Computed values

According to r2SCAN with spin–orbit coupling, mobile electrons in skutterudite rhodium triarsenide (remark: The undoped crystal's own electrons and holes change the coefficient by 10 μV/K or more up to 10²⁰ per cm³ at 300 K, up to 10²⁰ at 600 K and up to 10²⁰ at 900 K, and the second set's often at heavier doping and lower temperature too. Those values, of which some even have their sign reversed, hang on the gap, and on giving electrons and holes the same relaxation time. r2SCAN can close a real gap. HSE06 gives these bands a gap of 0.04 eV) has a (S²σ/τ)_max at room temperature of 25 ×10¹⁰ W/(m K² s), a (S²σ/τ)_max at T = 600 K of 41 ×10¹⁰ W/(m K² s) and a (S²σ/τ)_max at T = 900 K of 60 ×10¹⁰ W/(m K² s).